{"formula": "In(C3H7NO2)(OH)(H2O)4²⁺ (aq)", "case": "octahedral, singlet, ligand bound by 1 carboxyl O, protonated at amine N; ligand, in any protonation state: β-alaninate", "xc": "B3LYP-D4/C-PCM with 12 explicit outer waters", "mean length of the In–O bonds to the ligand's carboxyl donors [Å]": 2.184, "average In–OH bond length [Å]": 2.116, "mean In–O(water) bond distance [Å]": 2.219, "number of H-bonds donated by the solute to the outer waters": 8, "number of hydrogen bonds accepted from outer-sphere water molecules": 4}
{"formula": "In(C6H4NO2)(H2O)4²⁺ (aq)", "case": "octahedral, singlet, ligand bound by 1 carboxyl O and 1 ring N; ligand, in any protonation state: picolinate", "xc": "B3LYP-D4/C-PCM with 12 explicit outer waters", "mean length of the In–O bonds to the ligand's carboxyl donors [Å]": 2.197, "average In–N bond distance to the ligand ring [Å]": 2.246, "mean In–O(water) bond distance [Å]": 2.192, "number of H-bonds donated by the solute to the outer waters": 8, "number of hydrogen bonds accepted from outer-sphere water molecules": 1}
{"formula": "In(C3H3O4)(H2O)5²⁺ (aq)", "case": "octahedral, singlet, ligand bound by 1 carboxyl O, protonated at carboxyl O; ligand, in any protonation state: malonate", "xc": "B3LYP-D4/C-PCM with 12 explicit outer waters", "mean length of the In–O bonds to the ligand's carboxyl donors [Å]": 2.183, "mean In–O(water) bond distance [Å]": 2.195, "number of H-bonds donated by the solute to the outer waters": 9, "number of hydrogen bonds accepted from outer-sphere water molecules": 3}
{"formula": "aqueous [In(C5H10NO2S)(H2O)4]²⁺", "case": "pentagonal bipyramidal, singlet, ligand bound by 1 amine N, 1 carboxyl O and 1 thioether S; ligand, in any protonation state: L-methioninate", "xc": "B3LYP-D4/C-PCM with 12 explicit outer waters", "mean length of the In–O bonds to the ligand's carboxyl donors [Å]": 2.271, "average In–N(amine) bond length [Å]": 2.305, "mean bond length from In to the ligand's thioether S [Å]": 2.706, "mean In–O(water) bond distance [Å]": 2.266, "number of H-bonds donated by the solute to the outer waters": 9, "number of hydrogen bonds accepted from outer-sphere water molecules": 3}